Calculations on Co (cobalt metal) [No. 225] (pure shear stress on the (111) plane in the [-1-12] direction) with GGA-PBEsol (remark: past the first instability in PBEsol) yield a shortest Co–Co bond length at peak stress among bonds present in the unstrained crystal of 2.29 Å and a maximum Co-Co distance at maximum stress among pairs that are neighbors at zero strain of 2.69 Å.